DFT (r2SCAN) run on CoPt3Al12 in P4/mmm, -2.25% biaxial strain in the (001) plane finished: relative change in the (001) interplanar spacing = 1.555 %
DFT (r2SCAN) run on ordered Zr0.8Ti0.2Mg in P4/mmm, (001)-plane biaxial strain: -1% finished: relative change in the (001) interplanar spacing = 1.510 %
hybrid DFT (HSE06) run on YAlO2S in P4mm, (001)-plane biaxial strain: -1.2% finished: relative change in the (001) interplanar spacing = 0.820 %
DFT (r2SCAN) run on ordered Sn0.2Si0.8 in I-4m2, (001)-plane biaxial strain: -2% finished: relative change in the (001) interplanar spacing = 1.515 %
hybrid DFT (HSE06) run on HgTa2O6 in P42/mnm, (001)-plane biaxial strain: +3% finished: relative change in the (001) interplanar spacing = -2.589 %
DFT (r2SCAN) run on Zr8W in I4/mmm, -0.5% biaxial strain in the (001) plane finished: relative change in the (001) interplanar spacing = 0.669 %
DFT (r2SCAN) run on Mn4CoAl5 in P4/mmm, (001)-plane biaxial strain: +1% finished: relative change in the (001) interplanar spacing = -1.179 %
DFT (r2SCAN) run on Nb8Au in I4/mmm, (001)-plane biaxial strain: +1% finished: relative change in the (001) interplanar spacing = -1.061 %
DFT (r2SCAN) run on MoPt5Cu4 in P4/mmm, +1% biaxial strain in the (001) plane finished: relative change in the (001) interplanar spacing = -1.520 %
DFT (r2SCAN) run on ordered In0.2Sc0.8N in I4/m, (001)-plane biaxial strain: -0.75% finished: relative change in the (001) interplanar spacing = 0.499 %
DFT (r2SCAN) run on Sc2ZnSb4 in P-4m2, (001)-plane biaxial strain: -1.6% finished: relative change in the (001) interplanar spacing = 2.223 %
r2SCAN+D3(BJ) run on Nb5Te2 in I4/mmm, +1% biaxial strain in the (001) plane finished: relative change in the (001) interplanar spacing = -0.693 %
DFT (r2SCAN) run on Pb3Ge2Sn in I-4m2, (001)-plane biaxial strain: -0.75% finished: relative change in the (001) interplanar spacing = 0.940 %
DFT-PBEsol run on CoPd2Zn in P4mm, (001)-plane biaxial strain: +0.75% finished: relative change in the (001) interplanar spacing = -1.222 %
DFT (r2SCAN) run on Ti2CuAl2 in I4mm, (001)-plane biaxial strain: -1% finished: relative change in the (001) interplanar spacing = 1.241 %
DFT (r2SCAN) run on BaCuGa3 in I4mm, +2.4% biaxial strain in the (001) plane finished: relative change in the (001) interplanar spacing = -2.357 %
r2SCAN+D3(BJ) run on HfTe in P4/nmm, (001)-plane biaxial strain: +1.2% finished: relative change in the (001) interplanar spacing = -1.149 %
DFT (r2SCAN) run on Rb2Cu2TiS4 in P42/mcm, (001)-plane biaxial strain: +0.5% finished: relative change in the (001) interplanar spacing = -0.388 %
DFT (r2SCAN) run on La2Ir4GeSi3 in P-4m2, (001)-plane biaxial strain: -3.6% finished: relative change in the (001) interplanar spacing = 3.894 %
DFT-PBEsol run on TiCo4Ge3 in I4/mmm, (001)-plane biaxial strain: -1.2% finished: relative change in the (001) interplanar spacing = 2.298 %
DFT (r2SCAN) run on SrMoO3 in Imma, -0.8% biaxial strain in the (001) plane finished: relative change in the (001) interplanar spacing = 0.760 %
hybrid DFT (HSE06) run on AgGaTe2 in I-42d, +1% biaxial strain in the (001) plane finished: relative change in the (001) interplanar spacing = -1.286 %
DFT (r2SCAN) run on MoCo4Al5 in P4/mmm, (001)-plane biaxial strain: +2.4% finished: relative change in the (001) interplanar spacing = -1.979 %
DFT (r2SCAN) run on BaMg2AgSi in I4mm, (001)-plane biaxial strain: +3% finished: relative change in the (001) interplanar spacing = -2.854 %